Computed values

[DFT-PBEsol] Cu₃GeTe₄ (I-42m): cell volume per atom = 25.5 Å³/atom
[DFT (r2SCAN)] Zn₂CdMgS₄ (I-42m), (001) plane strained biaxially by +1.5%: harmonic average of the effective mass of holes over crystal directions = 0.597 m₀, strain energy = 2.007 meV per atom, average of the two in-plane principal stresses (tension taken as positive) = 1.016 GPa
[hybrid DFT (HSE06)] Nb2MoRu (Fm-3m) (remark: doubtful): average Fermi velocity = 5.009 10⁵ m/s
[rVV10] γ-nitrogen (N), under 1 GPa: harmonic average of the effective mass of holes over crystal directions = 4.100 m₀
[hybrid DFT (HSE06)] CaPbTe2 (P4/mmm): heat of formation = -1.15 eV/atom
[Stillinger-Weber (force field)] Zn₂HgCdTe₄ (Pm): cell volume per atom = 30.9 Å³/atom
[PET-OMat-S (machine-learned potential)] Sr2CoSbO6 (I4/m) (remark: not the ground state): lowest zone-center optical phonon frequency (negative if imaginary) = -75.61 cm^-1
[MACE-MPA-0 (machine-learned potential)] Ga₃Ag₄ (I4mm) (remark: without LO-TO splitting): highest Γ-point phonon frequency = 135 cm^-1